Simulation summary

[DD-PBE0 on HSE06 geometries] beta-N4Si3 [P6_3/m], pair made of a H interstitial defect and an O interstitial defect (H_{i}–O_{i}), charge 0, spin 1/2, about C1 symmetry, nucleus: Si with 4 N at 1.73 to 1.74 Å, 2.96 Å from the atom with the most spin (remark: this charge is never the stable one; the isotropic part lacks core polarization): isotropic ²⁹Si hyperfine coupling a = -2.07 MHz, axial ²⁹Si hyperfine coupling b (A∥ = a + 2b) = -0.47 MHz
[PBEsol on HSE06 geometries] sinoite (N2OSi2), Si-site Fe (FeSi), charge 0, spin 2, about C1 symmetry, nucleus: Si with 1 O at 1.62 Å and 3 N at 1.72 to 1.73 Å, 3.14 Å from the atom with the most spin (remark: the isotropic part lacks core polarization): isotropic ²⁹Si hyperfine coupling a = -4.01 MHz, axial ²⁹Si hyperfine coupling b (A∥ = a + 2b) = -0.65 MHz